Calculated properties

[r2SCAN meta-GGA] AgCuIn2TeS3 [Cm]: excess enthalpy over a mechanical mixture of I-42m AgCuIn2S4 and I-42m AgCuIn2Te4 = 22.61 meV atom⁻¹
[DFT (PBEsol)] AgCuIn2Te3S [Cm]: excess enthalpy over a mechanical mixture of I-42m AgCuIn2S4 and I-42m AgCuIn2Te4 = 16.50 meV atom⁻¹